According to HSE06 hybrid DFT, a (110)-oriented film of PtNiAl2 (about 8 Å thick, with Ti for the outermost Al) has a vacuum work function of 4.1 eV. According to GAM, a (100) film of Sc2Ni6Si (about 8 Å thick (on the ordered crystal's own axes), with Co for the outermost Ni) (remark: doubtful) has a vacuum work function of 3.9 eV. At the SOGGA level, the (1 0 1) surface of Sc5Ag4Zn in P4/mmm, No. 123 (6.6 Å film) shows a vacuum work function of 3.4 eV. According to optB88-vdW, the (11-20) surface of Ti4CuAl3 in R3m, No. 160 (7.1 Å film) has a vacuum work function of 3.3 eV.